strontium titanate (P4mm), free carriers (electrons) | HSE06 + SOC | thermoelectric power (TEP) at 900 K with doping of 1e+18 per cubic centimetre -732 μV K⁻¹ | thermoelectric power (TEP) at 900 K with doping of 1e+19 per cubic centimetre -534 μV K⁻¹ | thermoelectric power (TEP) at 900 K with doping of 1e+20 per cubic centimetre -341 μV K⁻¹ | thermoelectric power (TEP) at 900 K with doping of 1e+21 per cubic centimetre -168 μV K⁻¹
Ba₂MgBiSb (Cmc2₁) | r2SCAN and r2SCAN+rVV10 (remark: signs depend on the cell's orientation) | r23 Pockels coefficient 2.21 pm/V | r42 Pockels coefficient 1.64 pm/V | r33 Pockels coefficient -1.09 pm/V | r13 Pockels coefficient 0.75 pm/V | r51 Pockels coefficient 0.18 pm/V
Na₂NiVF₇ (Imma) | HSE06 hybrid DFT | electronic part of the relative permittivity (ε_el) 2.13 | index of refraction (n) 1.46 | refractive index anisotropy (Δn) 0.020 | below-gap reflectance 0.035 | α_el 8.98 Å³ per formula unit
CuMg₂InS₄ (I4̄2m) | r2SCAN meta-GGA | Frohlich parameter (hole) 1.6 | electron polaron coupling constant α 0.51